Computed values

| Compound | Space group | System | Functional | Remark | Result |
|---|---|---|---|---|---|
| FeN₂O₆ | Pbca, orthorhombic | - | r2SCAN+U+rVV10 | - | largest site-resolved magnetic moment 3.52 Bohr magnetons; spontaneous magnetization 0.44 T; energy gain of the FM state over the most stable alternative spin configuration 1 meV per magnetic atom |
| VMo | Pm-3m | (111) surface | PBEsol | - | work function 4.13 eV |
| Rb₃BO₃ | P2₁/c, monoclinic | - | G₀W₀@r2SCAN | - | theoretical G₀W₀ quasiparticle band gap 5.46 eV |
| ZnPbO₂ | P6₃mc, hexagonal | - | r2SCAN | - | formation energy -1.40 eV atom⁻¹ |
| Cd₃Te₂Cl₂ | Amm2, orthorhombic | - | r2SCAN+rVV10 | - | volume 32.4 Å3/atom |
| BeNdB₂ON₃ | P31c, trigonal | - | TASK | 4f levels left out | theoretical offset of the lowest direct gap above the band gap from the TASK meta-GGA 0.10 eV |
| Bi₂InNaCs₂ | Ibam, orthorhombic | - | r2SCAN+rVV10 | - | density 5.61 g/cm^3; cohesive energy per atom 2.31 eV atom⁻¹ |
| Mn₃N(112̄1) slab | P6₃22, hexagonal | - | r2SCAN | - | adsorption energy of the undissociated N₂ molecule with the r²SCAN meta-GGA -0.73 eV |
| Hf₁₅Y₁₂N₂₈ | R3̄m, rhombohedral | - | PBEsol | - | shear modulus 151 GPa; tensile modulus 370 GPa |
| Re₁₀VTiN₆ | P3m1, trigonal | - | r2SCAN | - | B_0 396 GPa |
| InSc₁₅Fe₇SrS₃₂ | R3m, rhombohedral | - | r2SCAN | - | net spin moment 0.07 μB/atom |
| Nb2BN | Cmcm | - | r2SCAN | - | shear modulus 188 GPa; tensile modulus 467 GPa |